r²SCAN+rVV10 gives tetrakis(ethylmethylamido)hafnium adsorbed on a full inhibitor layer of acetylacetone (enol) (bound by Hacac → C5H7O2* + ½ H2; 2.7 per nm²) on W(110) (clean surface) (lateral cell area: 1.48 nm²) a shortest Hf–H distance between the molecule and an inhibitor (Hf in the molecule, H in the inhibitor) of 3.21 Å, a precursor Hf height above the top non-hydrogen atom of the undisturbed layer of 3.7 Å and a Bader charge of the adsorbate of 0.01 e.

r²SCAN+rVV10 gives tetrakis(dimethylamido)hafnium adsorbed on a full inhibitor layer of aniline (bound by aniline + OH* → C6H6N* + H2O; 3.6 per nm²), less one molecule per cell, on wurtzite CoO(0001) with 5.7 bridging OH per nm² (a model of cobalt's native oxide) (1.40 nm² cell) a shortest Hf–H distance between the molecule and an inhibitor (Hf in the molecule, H in the inhibitor) of 3.18 Å, a precursor Hf height above the top non-hydrogen atom of the undisturbed layer of 1.4 Å and a Bader charge of the adsorbate of -0.01 e.

r²SCAN+rVV10 gives HfCl4 adsorbed on a full inhibitor layer of ethanol (bound by EtOH + OH* → C2H5O* + H2O; 4.7 per nm²) on amorphous Ta2O5 with 4.7 OH per nm² (1.27 nm² cell) (remark: one patch of a glass that a learned potential made; the slab has a lower form) a shortest Hf–H distance between the molecule and an inhibitor (Hf in the molecule, H in the inhibitor) of 3.34 Å, a precursor Hf height above the top non-hydrogen atom of the undisturbed layer of 1.5 Å and a Bader charge of the adsorbate of 0.01 e.

r²SCAN+rVV10 gives tetrakis(dimethylamido)hafnium adsorbed on a full inhibitor layer of pivalic acid (bound by tBuCOOH + OH* → C5H9O2* + H2O; 2.8 per nm²) on a-SiO2 with a surface OH coverage of 4.1 per nm² (lateral cell area: 1.45 nm²) (remark: one patch of a glass that a learned potential made; the slab has a lower form) a shortest Hf–H distance between the molecule and an inhibitor (Hf in the molecule, H in the inhibitor) of 3.15 Å, a precursor Hf height above the top non-hydrogen atom of the undisturbed layer of 0.8 Å and a Bader charge of the adsorbate of 0.03 e.

r²SCAN+rVV10 predicts that HfCl4 adsorbed on a full inhibitor layer of butylphosphonic acid (bound by BuPO3H2 → PC4H10O3* + ½ H2; 5.4 per nm²) on Cu(111) (clean surface) (lateral cell area: 1.48 nm²) has a shortest Hf–H distance between the molecule and an inhibitor (Hf in the molecule, H in the inhibitor) of 2.98 Å, a precursor Hf height above the top non-hydrogen atom of the undisturbed layer of 3.2 Å and a Bader charge of the adsorbate of 0.00 e.

r²SCAN+rVV10 gives HfCl4 adsorbed on a full inhibitor layer of butanethiol (bound by BuSH → C4H9S* + ½ H2; 5.6 per nm²), less one molecule per cell, on bare TiN(100) surface (lateral cell area: 1.78 nm²) (remark: the reference layer relaxed to a lower form) a shortest Hf–H distance between the molecule and an inhibitor (Hf in the molecule, H in the inhibitor) of 2.95 Å, a precursor Hf height above the top non-hydrogen atom of the undisturbed layer of 2.7 Å and a Bader charge of the adsorbate of 0.00 e.

r²SCAN+rVV10 predicts that tetrakis(dimethylamido)hafnium adsorbed on a full inhibitor layer of (dimethylamino)trimethylsilane (bound by SiMe3(NMe2) → SiC5H14N* + ½ H2; 2.0 per nm²) on Mo(110) (clean surface) (lateral cell area: 1.54 nm²) has a shortest Hf–H distance between the molecule and an inhibitor (Hf in the molecule, H in the inhibitor) of 3.24 Å, a precursor Hf height above the top non-hydrogen atom of the undisturbed layer of 2.3 Å and a Bader charge of the adsorbate of 0.00 e.

r²SCAN+rVV10 gives tetrakis(dimethylamido)hafnium adsorbed on a full inhibitor layer of pivalic acid (bound by tBuCOOH + OH* → C5H9O2* + H2O; 3.3 per nm²), less one molecule per cell, on amorphous HfO2 with 6.7 OH per nm² (1.19 nm² cell) (remark: one patch of a glass that a learned potential made) a shortest Hf–H distance between the molecule and an inhibitor (Hf in the molecule, H in the inhibitor) of 3.29 Å, a precursor Hf height above the top non-hydrogen atom of the undisturbed layer of -0.7 Å and a Bader charge of the adsorbate of 0.02 e.

r²SCAN+rVV10 gives HfCl4 adsorbed on a full inhibitor layer of aniline (bound by aniline + OH* → C6H6N* + H2O; 4.5 per nm²) on a-Al2O3 with a surface OH coverage of 7.2 per nm² (lateral cell area: 1.11 nm²) (remark: one patch of a glass that a learned potential made; the slab has a lower form) a shortest Hf–H distance between the molecule and an inhibitor (Hf in the molecule, H in the inhibitor) of 3.16 Å, a precursor Hf height above the top non-hydrogen atom of the undisturbed layer of 3.1 Å and a Bader charge of the adsorbate of 0.00 e.

r²SCAN+rVV10 predicts that tetrakis(tert-butoxo)hafnium adsorbed on a full inhibitor layer of acetylacetone (enol) (bound by Hacac + NH2* → C5H7O2* + NH3; 3.4 per nm²) on a-Si3N4 with 4.3 NH2/nm² and 4.3 NH/nm² (lateral cell area: 1.16 nm²) (remark: crowded by its periodic images; one patch of a glass that a learned potential made; the slab has a lower form) has a shortest Hf–H distance between the molecule and an inhibitor (Hf in the molecule, H in the inhibitor) of 3.33 Å, a precursor Hf height above the top non-hydrogen atom of the undisturbed layer of 3.1 Å and a Bader charge of the adsorbate of 0.01 e.

r²SCAN+rVV10 gives HfCl4 adsorbed on a full inhibitor layer of hexanethiol (bound by HexSH → C6H13S* + ½ H2; 5.7 per nm²), less one molecule per cell, on Ru(0001) (clean surface) (lateral cell area: 1.57 nm²) a shortest Hf–H distance between the molecule and an inhibitor (Hf in the molecule, H in the inhibitor) of 3.20 Å, a precursor Hf height above the top non-hydrogen atom of the undisturbed layer of 1.1 Å and a Bader charge of the adsorbate of -0.04 e.

r²SCAN+rVV10 predicts that HfCl4 adsorbed on a full inhibitor layer of butanethiol (bound by BuSH → C4H9S* + H*; 5.1 per nm²), less one molecule per cell, on clean C54-TiSi2(001) (lateral cell area: 1.57 nm²) (remark: it binds more strongly between the inhibitors; the slab has a lower form) has a shortest Hf–H distance between the molecule and an inhibitor (Hf in the molecule, H in the inhibitor) of 2.79 Å, a precursor Hf height above the top non-hydrogen atom of the undisturbed layer of 1.1 Å and a Bader charge of the adsorbate of 0.01 e.